compound & space group & system & theory & remark & result \\
\hline
LaRuPdSi$_{2}$ & I$\bar{4}$m2 & zirconium replacing lanthanum ($\mathrm{Zr_{La}}$), 1 in 9 & HSE06 hybrid DFT & - & near-Fermi-level density of states (DOS, window half-width ≈ 0.4 eV) 0.342 states/eV per atom \\
Hf$_{4}$TiCN$_{4}$ & I4/m & neutral nitrogen self-interstitial ($\mathrm{N_{i}}$), 30-atom cell & r2SCAN meta-GGA & - & near-Fermi-level density of states (DOS, window half-width ≈ 0.4 eV) 0.312 states/eV per atom \\
L12 TaCo$_{3}$ & Pm$\bar{3}$m & hafnium replacing tantalum ($\mathrm{Hf_{Ta}}$), 1 in 8 & HSE06 hybrid DFT & - & near-Fermi-level density of states (DOS, window half-width ≈ 0.4 eV) 0.338 states/eV per atom \\
GaSn$_{2}$Sb & I$\bar{4}$2d & - & rev-vdW-DF2 & - & near-Fermi-level density of states (DOS, window half-width ≈ 0.4 eV) 0.099 states/eV per atom \\
CsCl-type RhAl & - & ruthenium replacing aluminum ($\mathrm{Ru_{Al}}$), 3.12% Ru & DFT (PBEsol) & - & near-Fermi-level density of states (DOS, window half-width ≈ 0.4 eV) 0.397 states/eV per atom \\
YCu$_{6}$Ga$_{6}$ & C2/m & neutral gallium vacancy ($\mathrm{V_{Ga}}$) (site 2 of 3), 26-atom cell & SOGGA11 & - & near-Fermi-level density of states (DOS, window half-width ≈ 0.4 eV) 0.330 states/eV per atom \\
Mg$_{4}$Bi$_{3}$ & I$\bar{4}$3d & - & BEEF-vdW & - & near-Fermi-level density of states (DOS, window half-width ≈ 0.4 eV) 0.520 states/eV per atom \\
Rh$_{2}$Cu & P$\bar{3}$m1 & cobalt replacing copper ($\mathrm{Co_{Cu}}$), 1 in 9 & r2SCAN+rVV10 & - & near-Fermi-level density of states (DOS, window half-width ≈ 0.4 eV) 1.166 states/eV per atom; spin polarization near the Fermi level -2.09 %; maximum local spin moment 2.148 Bohr magnetons \\
TaW$_{2}$Mo$_{8}$ & C2/m & - & r2SCAN+SOC & - & near-Fermi-level density of states (DOS, window half-width ≈ 0.4 eV) 0.499 states/eV per atom \\
ScPd12Sn3 & P4/mmm & neutral Sn vacancy (site 1 of 2), 32-atom cell & DFT (PBEsol) & - & near-Fermi-level density of states (DOS, window half-width ≈ 0.4 eV) 0.663 states/eV per atom \\
Ca$_{4}$Au$_{3}$Sb & I4/mmm & - & BEEF-vdW & doubtful & near-Fermi-level density of states (DOS, window half-width ≈ 0.4 eV) 0.465 states/eV per atom \\
CaLa$_{3}$In$_{12}$ & P4/mmm & neutral lanthanum self-interstitial ($\mathrm{La_{i}}$), 32-atom cell & SOGGA & doubtful: a label or description may not fit the structure that was computed & near-Fermi-level density of states (DOS, window half-width ≈ 0.4 eV) 0.521 states/eV per atom \\
MoNi$_{2}$Cu & P4/mmm & cobalt replacing nickel ($\mathrm{Co_{Ni}}$), 1 in 16 & DFT (PBEsol) & - & near-Fermi-level density of states (DOS, window half-width ≈ 0.4 eV) 0.828 states/eV per atom \\
TaNi$_{4}$Cu & F$\bar{4}$3m & aluminum replacing nickel ($\mathrm{Al_{Ni}}$), 1 in 16 & r2SCAN+rVV10 & - & near-Fermi-level density of states (DOS, window half-width ≈ 0.4 eV) 0.671 states/eV per atom \\
La$_{6}$SiP$_{2}$Se$_{3}$ & C2/m & - & DFT (PBEsol) & - & near-Fermi-level density of states (DOS, window half-width ≈ 0.4 eV) 0.356 states/eV per atom \\
ordered Hf$_{0.5}$Zr$_{0.5}$NbN$_{2}$ & P$\bar{1}$ & sulfur replacing nitrogen ($\mathrm{S_{N}}$) (next to 1 Hf, 3 Nb and 2 Zr), 1 in 16 & DFT (PBEsol) & doubtful: the cell isn't fully relaxed & near-Fermi-level density of states (DOS, window half-width ≈ 0.4 eV) 0.294 states/eV per atom \\
HfTaSi$_{2}$C$_{4}$ & P3m1 & nitrogen replacing carbon ($\mathrm{N_{C}}$) (next to 3 Hf and 1 Ta), 6.25% N & DFT (PBEsol) & - & near-Fermi-level density of states (DOS, window half-width ≈ 0.4 eV) 0.248 states/eV per atom \\
CrPd$_{14}$Ga & P4/mmm & neutral boron at an interstitial site ($\mathrm{B_{i}}$), 32-atom cell & N12 & doubtful: the run may have ended in a false, metastable or unconverged electronic or spin state & near-Fermi-level density of states (DOS, window half-width ≈ 0.4 eV) 1.242 states/eV per atom; total spin moment m$_{s}$ of the cell 0.003 Bohr magnetons; maximum local spin moment 0.000 Bohr magnetons \\
Mg4Rh5Zn & P4/mmm & - & DFT (PBEsol) & - & near-Fermi-level density of states (DOS, window half-width ≈ 0.4 eV) 0.815 states/eV per atom \\
Nb$_{10}$Si$_{6}$C & P$\bar{3}$1m & neutral silicon vacancy ($\mathrm{V_{Si}}$), 34-atom cell & r2SCAN meta-GGA & - & near-Fermi-level density of states (DOS, window half-width ≈ 0.4 eV) 0.463 states/eV per atom \\
orthorhombic CaVO$_{3}$ & - & sodium replacing calcium ($\mathrm{Na_{Ca}}$), 1 in 8 & HSE06 hybrid DFT & - & near-Fermi-level density of states (DOS, window half-width ≈ 0.4 eV) 0.272 states/eV per atom \\
Ca$_{2}$Pd$_{3}$Ag & P6$_{3}$/mmc & neutral silver vacancy ($\mathrm{V_{Ag}}$), 36-atom cell & DFT (PBEsol) & - & near-Fermi-level density of states (DOS, window half-width ≈ 0.4 eV) 0.412 states/eV per atom \\
NbMo3S6Se2 & Pm & As substituting for Se (next to 1 Mo and 2 Nb), 1 in 4 & rVV10 & - & near-Fermi-level density of states (DOS, window half-width ≈ 0.4 eV) 0.339 states/eV per atom \\
TaPd$_{2}$ & Immm & iron replacing palladium ($\mathrm{Fe_{Pd}}$), 1 in 18 & r2SCAN meta-GGA & - & near-Fermi-level density of states (DOS, window half-width ≈ 0.4 eV) 0.600 states/eV per atom; spin polarization near the Fermi level -8.73 %; total spin moment m$_{s}$ of the cell 2.583 Bohr magnetons; maximum local spin moment 2.892 Bohr magnetons \\
IrCo14Ni & P4/mmm & Ga substituting for Co (site 5 of 5), 1 in 28 & r2SCAN meta-GGA & - & near-Fermi-level density of states (DOS, window half-width ≈ 0.4 eV) 0.794 states/eV per atom; spin polarization near the Fermi level -64.98 %; maximum local spin moment 1.998 Bohr magnetons \\
Hf$_{3}$S$_{4}$Te$_{2}$ & P$\bar{3}$m1 & neutral tellurium vacancy ($\mathrm{V_{Te}}$), 36-atom cell & rVV10 & - & near-Fermi-level density of states (DOS, window half-width ≈ 0.4 eV) 0.320 states/eV per atom \\
TaW4Si10 & I4/mmm & - & TM & - & near-Fermi-level density of states (DOS, window half-width ≈ 0.4 eV) 0.173 states/eV per atom \\
BaCa3Co2Na2N2 & Fmmm & - & AM05 & - & near-Fermi-level density of states (DOS, window half-width ≈ 0.4 eV) 0.563 states/eV per atom \\
Mg2HfZrRh4 & P4/mmm & Y substituting for Hf, 1 in 4 & HSE06 hybrid DFT & - & near-Fermi-level density of states (DOS, window half-width ≈ 0.4 eV) 0.182 states/eV per atom \\
Pt$_{6}$AuCu$_{5}$ & Immm & neutral platinum antisite on the copper site ($\mathrm{Pt_{Cu}}$) (site 2 of 3), 36-atom cell & r2SCAN+SOC & - & near-Fermi-level density of states (DOS, window half-width ≈ 0.4 eV) 0.900 states/eV per atom \\
shandite-type Pd$_{3}$Tl$_{2}$S$_{2}$ & - & - & HSE06 hybrid DFT & - & near-Fermi-level density of states (DOS, window half-width ≈ 0.4 eV) 0.374 states/eV per atom; arithmetic mean of the Voigt and Reuss shear moduli 11.43 GPa; Hill Young's modulus E$_{H}$ 32.18 GPa; C$_{11}$ 75.12 GPa; C$_{12}$ 60.58 GPa; C$_{13}$ 40.80 GPa \\
HfZrIn2N4 & Imma & - & HSE06 hybrid DFT & - & near-Fermi-level density of states (DOS, window half-width ≈ 0.4 eV) 0.141 states/eV per atom \\